| crystal | space group | system | method | calculated electronic band gap [eV] |
|---|---|---|---|---|
| tetragonal Fe2PtNiN | P4/mmm | 15 GPa | HSE06 hybrid DFT | 0.00 |
| orthorhombic Mn2FePb3 | Cmmm | - | DFT-LDA | 0.00 |
| tetragonal In2BiAs | P-4m2 | - | DFT (PBEsol) | 0.00 |
| tetragonal Ba2AgAu4Sb3 | P-4m2 | +2.25% axial strain along [110] at fixed cross-section | HSE06 hybrid DFT | 0.00 |